Simulation summary

Compound  Symmetry  Theory  avg. Bader vol. (Ag) [Å^3]  avg. Bader vol. (Se) [Å^3]
Ag2Se (silver selenide)  Pnma  DFT (r2SCAN)  18.6  24.0